DFT results

crystal & symmetry & case & functional & mean-field Néel temperature by linear response [K] \\
\hline
KVBr$_{3}$ & #194 & - & r²SCAN linear response, mean field & 453 \\
CsTiCl$_{4}$ & #63 & - & r²SCAN linear response, mean field & 101 \\
NiCN$_{2}$ & #58 & - & r²SCAN linear response, mean field & 217 \\
CsMnFeTe3 & C2/m & - & r²SCAN linear response, mean field & 1336 \\
Na2V2As2O & I4/mmm & - & r²SCAN linear response, mean field & 1071 \\
Sr$_{2}$CrOsO$_{6}$ & #51 & - & r²SCAN linear response, mean field & 737 \\
RbFeBeAs$_{2}$ & #131 & - & r²SCAN linear response, mean field & 1411 \\
CoS & #216 & - & r²SCAN linear response, mean field & 235 \\
In$_{2}$VTe$_{4}$ & #164 & - & r²SCAN linear response, mean field & 162 \\
Cs$_{3}$Mn$_{4}$Fe$_{2}$Sb$_{6}$ & #12 & transition: Néel & PBE linear response, mean field & 742 \\
GaMoO$_{3}$ & #148 & transition: Néel & r²SCAN linear response, mean field & 1949 \\
KMnCl$_{3}$ & #127 & - & r²SCAN linear response, mean field & 177 \\